DFT results

Compound  Symmetry  System  Functional  Remark  Result
AuCu$_5$AgIn$_2$  Cm, monoclinic  -  r2SCAN meta-GGA  -  formation energy 0.01 eV/atom
Ca$_3$Au$_4$Zn$_2$In$_2$  P$\bar{3}$m1, trigonal  neutral In on the Au site (8-fold site), 33-atom cell, from the pure elements  r2SCAN meta-GGA  doubtful  energy of formation 0.95 eV
ε-Ni$_3$N  -  Zn substituting for Ni, 1 in 18  DFT (PBEsol)  -  average DOS within approximately ±0.4 eV of the Fermi level 0.575 states/eV per atom
Ti4SnC2Se  P-6m2  Mo substituting for Ti (site 1 of 2), 1 in 16  DFT (PBEsol)  -  average DOS within approximately ±0.4 eV of the Fermi level 0.442 states/eV per atom
Al4PAs3  Pm  neutral As vacancy (site 3 of 3), 32-atom cell  DFT-LDA  doubtful: the moment doesn't fit the electron count, so bands are partly filled on this k-mesh  calculated largest energy gap near the Fermi level 0.792 eV; calculated E$_{gap}$ (HOMO-LUMO) 0.000 eV
K2CuO2  -  (110) film, about 11 Å thick (on the ordered crystal's own axes)  r2SCAN meta-GGA  -  largest on-site spin moment 0.437 μB
In$_3$Ga$_5$As$_8$  Pm, monoclinic  neutral Ga on the In site (site 3 of 3), 32-atom cell  HSE06 hybrid DFT  -  calculated largest energy gap near the Fermi level 0.700 eV; calculated E$_{gap}$ (HOMO-LUMO) 0.700 eV
La$_2$AsTe  P4/mmm, tetragonal  neutral Te on the As site, 32-atom cell  r2SCAN meta-GGA  doubtful  average DOS within approximately ±0.4 eV of the Fermi level 0.498 states/eV per atom